Simulation summary

Calculations on Mn2VSe3 in P63/mcm with DFT-r2SCAN yield a maximum local magnetic moment of 4.33 μB, a μ0M of 0.00 T and a ferromagnetic stabilization energy relative to the lowest competing magnetic order of -165 meV per magnetic atom.
With DFT-r2SCAN, we obtain for NaMn3O6 in Cmmm a maximum local magnetic moment of 2.99 μB, a μ0M of 0.00 T and a ferromagnetic stabilization energy relative to the lowest competing magnetic order of -3 meV per magnetic atom.
Calculations on ordered SrMnSb0.5As1.5 in Imm2 with DFT-r2SCAN yield a maximum local magnetic moment of 3.96 μB, a μ0M of 0.00 T and a ferromagnetic stabilization energy relative to the lowest competing magnetic order of -438 meV per magnetic atom.
Calculations on MgMnV2O6 in P1 with DFT-r2SCAN yield a maximum local magnetic moment of 3.83 μB, a μ0M of 0.81 T and a ferromagnetic stabilization energy relative to the lowest competing magnetic order of 3.6 meV per magnetic atom.
Calculations on Mn2FeBe3 in C2/m with DFT-r2SCAN yield a maximum local magnetic moment of 2.75 μB, a μ0M of 1.48 T, a magnitude of the spin polarization at the Fermi level of 50 % and a ferromagnetic stabilization energy relative to the lowest competing magnetic order of 90 meV per magnetic atom.
With DFT-PBE, we obtain for NpPd2 in Fd-3m a maximum local magnetic moment of 3.83 μB, a μ0M of 0.87 T, a magnitude of the spin polarization at the Fermi level of 87 % and a ferromagnetic stabilization energy relative to the lowest competing magnetic order of 11.7 meV per magnetic atom.
With r²SCAN+rVV10, we obtain for NeVOF2 in P4mm a maximum local magnetic moment of 0.72 μB, a μ0M of 0.00 T and a ferromagnetic stabilization energy relative to the lowest competing magnetic order of -29.1 meV per magnetic atom.
Calculations on TbMn6GaGe5 in P-6m2 with DFT-r2SCAN (remark: 4f moments left out) yield a maximum local magnetic moment of 3.26 μB, a μ0M of 0.00 T, a magnitude of the spin polarization at the Fermi level of 0.0 % and a ferromagnetic stabilization energy relative to the lowest competing magnetic order of -5 meV per magnetic atom.
With r²SCAN+U, we obtain for Ba2FeO3Br in P4/nmm a maximum local magnetic moment of 3.75 μB, a μ0M of 0.00 T and a ferromagnetic stabilization energy relative to the lowest competing magnetic order of -145 meV per magnetic atom.
With DFT-r2SCAN, we obtain for Mn2BeAs2 in P4_2/nmc a maximum local magnetic moment of 3.87 μB, a μ0M of 0.00 T and a ferromagnetic stabilization energy relative to the lowest competing magnetic order of -432 meV per magnetic atom.
Calculations on NaLa3Fe4O12 in I4/mmm with DFT-r2SCAN yield a maximum local magnetic moment of 3.42 μB, a μ0M of 0.00 T, a magnitude of the spin polarization at the Fermi level of 0.0 % and a ferromagnetic stabilization energy relative to the lowest competing magnetic order of -34 meV per magnetic atom.
Calculations on KCo2F6 in P42/mmc with r²SCAN+U yield a maximum local magnetic moment of 3.11 μB, a μ0M of 0.09 T and a ferromagnetic stabilization energy relative to the lowest competing magnetic order of -110 meV per magnetic atom.
Calculations on VOBr (vanadium(III) oxide bromide) in Pmmn with r²SCAN+U yield a maximum local magnetic moment of 1.53 μB, a μ0M of 0.00 T and a ferromagnetic stabilization energy relative to the lowest competing magnetic order of -8 meV per magnetic atom.
Calculations on ordered MoMn2In0.5Al0.5 in R-3m with DFT-r2SCAN yield a maximum local magnetic moment of 3.51 μB, a μ0M of 1.05 T, a magnitude of the spin polarization at the Fermi level of 40 % and a ferromagnetic stabilization energy relative to the lowest competing magnetic order of 46 meV per magnetic atom.
With DFT-r2SCAN, we obtain for Ag2Cu7O8 in P2/m a maximum local magnetic moment of 0.51 μB, a μ0M of 0.00 T and a magnitude of the spin polarization at the Fermi level of 0.0 %.
With r²SCAN+U, we obtain for Sr2MnGeO6 in Fm-3m a maximum local magnetic moment of 2.57 μB, a μ0M of 0.00 T and a ferromagnetic stabilization energy relative to the lowest competing magnetic order of -14 meV per magnetic atom.